Simulation summary

tetragonal magnesium rhodium germanide (Mg4Rh5Ge) (#123), (110) surface, film 6.5 angstroms in thickness | r²SCAN | average nearest-neighbour interatomic distance 2.592 Å | film thickness measured between the outermost atomic centers 4.478 Å | shortest interatomic contact 2.437 Å
hexagonal-diamond Ge (#194), substitutional Cu, 1-in-48 replacement | LDA (remark: doubtful: it includes the strain energy of another functional's geometry) | substitution energy E_sub 1.30 eV
K2NaNbSe4 (I-42m) | PET-MAD-S 1.6 (machine-learned potential) | V/N 29.9 Å3/atom
trigonal strontium ruthenium nickel oxide (SrRuNiO6) (#149), (11-20) surface, film 7.5 angstroms in thickness | PBEsol | surface formation energy 0.80 J/m^2